Computed values

Crystal	System	Theory	Remark	Result
H interstitial in amorphous In-Ga-O (In:Ga = 3:1)	charge state q = +1, hydroxyl with r(O–In) = 2.12, 2.38, 2.51 Å and r(H···O) = 1.72 Å to the next O	r2SCAN meta-GGA	a learned potential made the glass; this method's wavenumbers just missed their lab check	harmonic O-H stretch wavenumber 3126 cm-1; O-H bond length 0.993 Å; Bader charge of H 0.61 e
reaction Ru(cod)(CO)3* → Ru(cod)(CO)2* + CO* on Ru(0001) precovered with 7.5 CO per nm²	1.59 nm² cell, cod: 1,5-cyclooctadiene	harmonic transition-state theory on r2SCAN+rVV10//rev-vdW-DF2	the same calculation in rev-vdW-DF2 missed its lab check on clean surfaces' barriers; a ligand is bound by another atom than usual; may be too fast, as any rise to the separated fragments isn't counted	log10 of the forward rate constant in s⁻¹ (200 °C) 11.9; log10 of the forward rate constant in s⁻¹ (300 °C) 12.1; log10 of the forward rate constant in s⁻¹ (400 °C) 12.2
S substituting for Mo at the coincidence interface of tetragonal MoSi<sub>2</sub>(110) with N-terminated WC-type TaN(0001)	0.71 nm² of interface per solute atom, surface cell ratio 4:9, relative rotation 0.1°, residual TaN strain 2.8% / 2.5%	r2SCAN meta-GGA	not checked against measurements; an idealized interface, with no sites tried inside the TaN; the fracture surfaces are metastable; the host has moments that may be an artifact	free-surface segregation energy from a substitutional site in bulk MoSi2 (negative if bound) (solute on the TaN fracture surface) -7.99 eV
a-In-Zn-O (cation ratio In:Zn = 2:1)	In atom (bonded to 5 O; 3.49 Å from the defect) at interstitial H (charge -1; as a hydroxyl; nearest metals Zn at 2.5 Å, Zn at 2.6 Å, Zn at 2.6 Å, In at 2.7 Å and In at 2.8 Å)	r2SCAN meta-GGA	such values missed their lab check, which had only other elements; a learned potential made the glass; it may ionize in a larger cell; metals trap two of the electrons, and in HSE06 such forms are almost never as stable as charge +1	quadrupole coupling C_Q of ¹¹⁵In -198 MHz; field-gradient asymmetry η 0.65